| formula | symmetry | case | functional | remark | result |
|---|---|---|---|---|---|
| gas-phase protolysis Ti(N(CH3)2)2Cl2 + CH3OH → Ti(N(CH3)2)2(CH3O)Cl + HCl | - | - | ωB97X-D3(BJ) | - | Ti-O distance (new bond, first product) 1.78 angstrom; Ti-O Mayer BO (bond formed, product 1) 1.00; net atomic charge of Ti in the first product by Hirshfeld partitioning 0.50 e; length of the newly formed H–Cl bond in the second product 1.28 angstrom; Mayer bond order (MBO) of the newly formed H–Cl bond in the second product 0.99 |
| TaF5* dissociation into TaF4* and F* on Al-terminated Al3Ta(110) with 2.9 preadsorbed I atoms per nm² | - | slab area 1.4 × 10⁻¹⁴ cm² per cell | harmonic transition-state theory on rev-vdW-DF2 | this method missed its lab check on clean surfaces' barriers; an adsorbed state may be short-lived | log10 kf(200 °C) in s⁻¹ 12.0; log10 kf(300 °C) in s⁻¹ 12.1; log10 kf(400 °C) in s⁻¹ 12.2 |
| amorphous In-Ga oxide (In:Ga = 3:1) | - | In atom (bonded to 5 O at 2.09 to 2.17 Å), defect-free, quenched sample 7 | LAK on r²SCAN geometries | such values missed their lab check, which had only other elements; a learned potential made the glass | ¹¹⁵In C_Q 182 MHz |
| Ir(111), with a quarter layer of O in fcc hollows (2×2) | - | band of the C-C stretch of CH bonded to two C and Ir (mixed with the bend of CH bonded to two C and Ir; the higher in wavenumber of 2 such; one mode per cell) at the reacting site after the step RuCp2 → Ru(C5H5)* + C5H5*, 1.0 nm² cell | r²SCAN+rVV10 | the product may have lower forms | bond length averaged over the stretching bonds 1.422 angstrom; Cartesian force constant of the bonded pair projected onto the bond axis 29.2 eV/Å²; relative contribution of the named vibration to the band 50 % |
| Mo(110) with no preadsorbed species | - | band of the antisymmetric C-H stretch of CH3 bonded to Si (2 modes per cell) at the reacting site before the step Cl* + SiMe3* → SiMe3Cl (earlier: SiMe3Cl dissociates at its bond to Cl), computational cell 1.1 nm² in area | r²SCAN+rVV10 | not checked against measurements | surface-normal component of the infrared intensity per cell 3.5 km/mol |
| β-trisilicon tetranitride | - | silicon-site magnesium paired with an oxygen interstitial defect (Mg_{Si}–O_{i}), charge -1, spin 1/2, about Cs symmetry, nucleus: Si with 4 N at 1.72 to 1.75 Å, 2.76 Å from the atom with the most spin | HSE06 | the isotropic part lacks core polarization | isotropic HFCC of ²⁹Si 1.72 MHz; anisotropic part b of the silicon-29 hyperfine interaction (where A∥ = a + 2b) -0.57 MHz |
| initially bare Si(100), with buckled dimers (p(2×2)), after adsorbing 3.4 I per nm² | - | 1.18 nm² cell | r²SCAN+rVV10 | - | mean net atomic charge (Bader) before modification, surface Si that gains 1 added I neighbours -0.01 e; q_Si from Bader analysis, averaged over surface Si with 1 bonded added I, after modification 0.45 e; average initial length of the Si–Si back bonds left unbroken by the modification, for surface Si atoms that bond to 1 added I 2.352 angstrom; mean Si–Si back-bond length after modification, intact back bonds of surface Si bonded to 1 added I 2.380 angstrom |
| carborundum | F-43m | B on C's site at the C core of the Lomer edge dislocation, Burgers vector 1/2⟨110⟩, line along ⟨110⟩, glide plane (001), core structure: 5/7 ring, one defect per 12.3 Å of line | HSE06 on r²SCAN geometries | the same calculation in r2SCAN missed its lab check in Si; the crystal between the cell's cores is strongly sheared | segregation energy to the dislocation with EF at VBM + 0.34 eV, sign chosen so that positive means attraction 1.98 eV; segregation energy to the dislocation with EF at VBM + 2.18 eV, sign chosen so that positive means attraction 1.04 eV |
| (001)-oriented polar orthorhombic HfO2 (space group Pca2_1) between short-circuited (110)-oriented molybdenum electrodes | - | 8 cation planes thick, bcc Mo strained to fit the film, abrupt single-domain model, polarization counted from cubic fluorite, with 1/2 O added for each outermost cation at its top interface, polarized away from the top interface | PBEsol on r²SCAN+rVV10 geometries | not checked against measurements | Φn(top interface) − Φn(stoichiometric top interface) -0.15 eV |
| dipalladium silicide | P-62m | yttrium diffusion by exchange with a vacancy, substitutional on the Pd site, paired with V_Pd | RPBE on r²SCAN geometries | the same calculation in r2SCAN missed its lab check | Q at fixed vacancy concentration 0.86 eV |
| Be | P63/mmc | in shear on (10-10) along [-12-10], other stresses relaxed | r²SCAN | - | separation of the neighboring beryllium atoms pulled apart most when sheared to 14% strain 2.445 angstrom; separation of the neighboring beryllium atoms pulled apart most when sheared to 14.9% strain 2.459 angstrom; separation of the neighboring beryllium atoms pulled apart most when sheared to 16.2% strain 2.479 angstrom; separation of the neighboring beryllium atoms pulled apart most when sheared to 17.5% strain 2.499 angstrom |
| zinc-blende indium monophosphide | - | phosphorus-site carbon paired with phosphorus-site carbon (CP–CP), charge +1, spin 1/2, about Cs symmetry, nucleus: In with 3 P at 2.56 to 2.63 Å and 1 In at 3.08 Å, 4.02 Å from the atom with the most spin | r²SCAN on HSE06 geometries | this charge is never the stable one | N↑ − N↓ in the atom's Voronoi cell 0.066 electrons |
| a-Ga-Zn-O (Ga:Zn = 1:5) containing an H_i defect | - | 150-atom model no. 7, EF = E_CBM, chemical potential from ½H2 | HISS | a learned potential made the glass; not checked against measurements | formation energy of the charge -1 defect at its most stable site, with only hydrides counted in the -1 state -0.30 eV |
| hydroxylated monoclinic HfO2(001) surface (7.6 bridging OH/nm²) | - | C atom (bonded to 3 F and C; C-F 1.32 to 1.38 Å, C-C 1.56 Å) of intact adsorbed hexafluoroacetylacetone (enol), coverage 0.95 × 10¹⁴ cm⁻² | HSE06 ΔSCF on r²SCAN+rVV10 geometries | not checked against measurements; at best metastable, as a reacted form is lower | ΔBE(C 1s) vs. Hhfac(g) (C bonded to 3 F and C, heavy neighbors at 1.32, 1.34, 1.35, 1.54 Å) -0.96 eV |
| As2Se3 with an amorphous structure | - | reaction As-Se + HCl → As-Cl + H-Se of one molecule with one As-Se bond, at one 2.4 Å bond picked as typical, with the attacked As bonded to 3 Se, and the leaving Se to 1 Se and 1 As at an angle of 97° to the bond | PBE0-D3(BJ) on r²SCAN+rVV10 geometries | barely checked against measurements; a learned potential made the glass; other bonds change too; probably about 0.2 eV too low, to judge by coupled cluster on molecules; the highest of 2 saddles; includes a lasting rearrangement of the glass | ΔE‡ (relative to the separated gas molecule and glass) 0.98 eV |
| AlCu3 | Pmmn | free-standing 0.76 nm diameter [100] nanowire, repeat unit Al4Cu12 (16 atoms), axes chosen so that a is shorter than b | r²SCAN | this method missed its lab check on elements' work functions | workfunction ϕ 4.62 eV |